Simulation summary

Compound  Space group  Theory  Remark  Enthalpy of mixing ΔH_mix from the C2/m end members LaYO3 and LaScO3 [meV per atom]
La2 O6 Sc1 Y1  #8  r²SCAN  doubtful: the cell and its end members may not have kept one structure  39.98